First-principles data

r²SCAN ΔSCF on r²SCAN+rVV10 geometries run on Y2O3(111) (bixbyite, fluorinated, bridging F at 3.1 nm⁻²), C atom (in C5H7O2; bonded to O and 2 C; one of 2 alike) of reacted acetylacetone (enol) (split into C5H7O2 (on Y) and H (on O)), coverage 0.52 per nm² (remark: not checked against measurements; other products may be lower) finished: initial-state part of the C 1s shift (relative to C bonded to O and 2 C in gaseous Hacac, C-O 1.25 Å, C-C 1.43 to 1.50 Å) = 0.20 eV